DFT results

## MgBe4S5 (P21)
DFT (r2SCAN) results
ε_∞: 4.72
frequency of the lowest-lying optic mode at the zone centre: 127 cm-1
highest optical phonon frequency for q → 0 including the nonanalytic term: 642 cm-1
average frequency ω_avg of the polar lattice vibrations: 407 cm-1